Simulation summary

crystal & space group & system & method & result \\
\hline
diamond-cubic germanium & - & neutral $\mathrm{Ge_{i}}$ center, 32-site supercell, all Δμ = 0 relative to the elemental phases & PET-OMat-S (machine-learned potential) & defect formation energy 2.96 eV \\
C1 Ge1 Si4 & C222$_{1}$, No. 20 & - & DFT (LDA) & ΔE$_{f}$ 0.11 eV per atom \\